DFT results

crystal; space group; theory; result
Hf2TiTaN; P4/mmm; DFT (r2SCAN); "nearest neighbours (Ti–N) 2.05 Å; nearest neighbours (Hf–N) 2.24 Å; nearest neighbours (Hf–Ta) 3.04 Å"
BaFe(BO3)2; P-1; r2SCAN+U; "nearest neighbours (B–O) 1.35 Å; nearest neighbours (Fe–O) 1.89 Å; nearest neighbours (Ba–O) 2.70 Å"
BBaF6Rb; No. 1; DFT (r2SCAN); "nearest neighbours (B–F) 1.39 Å; nearest neighbours (Ba–F) 2.52 Å; nearest neighbours (Rb–F) 2.73 Å"
BaGa3Al4; P4/mmm; DFT (r2SCAN); "nearest neighbours (Ga–Ga) 2.61 Å; nearest neighbours (Ga–Al) 2.65 Å; nearest neighbours (Ba–Ga) 3.49 Å"
CrO41V16; No. 25; r2SCAN+U+rVV10; "nearest neighbours (Cr–O) 1.55 Å; nearest neighbours (V–O) 1.57 Å"
Mo3NbTi2; No. 74; DFT (r2SCAN); "nearest neighbours (Nb–Mo) 2.72 Å; nearest neighbours (Ti–Mo) 2.73 Å"
B4MoNbTa2; No. 38; DFT (r2SCAN); "nearest neighbours (B–B) 1.87 Å; nearest neighbours (Mo–B) 2.37 Å; nearest neighbours (Ta–B) 2.37 Å; nearest neighbours (Nb–B) 2.39 Å"
Al2Ga3Zn; No. 2; DFT (r2SCAN); "nearest neighbours (Ga–Al) 2.71 Å; nearest neighbours (Zn–Ga) 2.71 Å"
MgSe2; No. 58; DFT (r2SCAN); "nearest neighbours (Se–Se) 2.38 Å; nearest neighbours (Mg–Se) 2.71 Å"
Sc2NiAl; Pmm2; DFT (r2SCAN); "nearest neighbours (Sc–Ni) 2.63 Å; nearest neighbours (Sc–Al) 2.79 Å"
Al2LaNi3; No. 191; DFT (r2SCAN); "nearest neighbours (Ni–Al) 2.44 Å; nearest neighbours (La–Al) 3.09 Å"
Sc6Ni16Ga7; Fm-3m; DFT (r2SCAN); "nearest neighbours (Ni–Ga) 2.37 Å; nearest neighbours (Sc–Ni) 2.74 Å"
BaCuGaPd; No. 160; DFT (r2SCAN); "nearest neighbours (Pd–Ga) 2.55 Å; nearest neighbours (Cu–Ga) 2.56 Å; nearest neighbours (Ba–Cu) 3.15 Å"
AgCuF6Rb2; No. 225; DFT (r2SCAN); "nearest neighbours (Cu–F) 1.93 Å; nearest neighbours (Ag–F) 2.30 Å; nearest neighbours (Rb–F) 3.00 Å"
Mo4V3; No. 148; DFT (r2SCAN); "nearest neighbours (V–Mo) 2.64 Å; nearest neighbours (Mo–Mo) 2.66 Å"
GeSbSr2Te5; No. 36; r2SCAN+rVV10; "nearest neighbours (Ge–Te) 2.63 Å; nearest neighbours (Sb–Te) 2.89 Å; nearest neighbours (Sr–Te) 3.36 Å"
B2Co5Sc2Sn; No. 127; DFT (r2SCAN); "nearest neighbours (Co–B) 2.06 Å; nearest neighbours (Sc–B) 2.57 Å; nearest neighbours (Co–Sn) 2.61 Å"
Li5O5Pu; No. 12; r2SCAN+U; "nearest neighbours (Li–O) 1.92 Å; nearest neighbours (Pu–O) 2.07 Å"
SrIn6Ga2; P4/mmm; DFT (r2SCAN); "nearest neighbours (Ga–Ga) 2.49 Å; nearest neighbours (In–Ga) 2.88 Å; nearest neighbours (In–In) 3.24 Å; nearest neighbours (Sr–Ga) 3.47 Å"
C8H14O6; No. 4; r2SCAN+rVV10; "nearest neighbours (H–O) 0.98 Å; nearest neighbours (C–H) 1.09 Å; nearest neighbours (C–O) 1.21 Å"
AgF6InNi; No. 163; r2SCAN+U; "nearest neighbours (Ni–F) 2.01 Å; nearest neighbours (In–F) 2.09 Å; nearest neighbours (Ag–F) 2.46 Å"
InBr2Cl; Cm; r2SCAN+rVV10; "nearest neighbours (In–Cl) 2.55 Å; nearest neighbours (In–Br) 2.67 Å"
C13H15ClN2O6; No. 4; r2SCAN+rVV10; nearest neighbours (C–Cl) 1.73 Å
ordered Ga0.125Al0.875; No. 225; DFT (r2SCAN); "nearest neighbours (Al–Al) 2.83 Å; nearest neighbours (Ga–Al) 2.83 Å"